Calculated properties

At the PET-OMAD-S+D3(BJ) (machine-learned potential) level, Al3InGaAs5 in Pm shows a Hill-averaged shear modulus GH of 32.92 GPa, a Hill-averaged Young's modulus of 85.14 GPa, a highest Gamma-point phonon wavenumber of the calculated cell of 380.8 cm-1, a mixing energy relative to In4GaAs5 and Al4GaAs5 in the Cm structure of 4.691 meV/atom, an isotropic Poisson ratio (VRH) of 0.293 and an estimated Vickers hardness (empirical correlation) of 4.972 GPa.